* perovskite CdVO3: DFT (r2SCAN) density 6.65 g/cm³, energy above competing phases 44 meV/atom, cohesive energy 4.94 eV/atom, states at Fermi level 0.26 per eV per atom
* monoclinic Cs2GaAlSe4 (100) [C2]: DFT (r2SCAN) surface energy 0.21 J/m2
* trigonal CaMg2As2 [P-3m1]: DFT (r2SCAN) formation energy -1.14 eV/atom
* hexagonal InHf3N2 [P63/mmc]: DFT (r2SCAN) density 12.53 g/cm³, cohesive energy 6.55 eV/atom, states at Fermi level 0.391 per eV per atom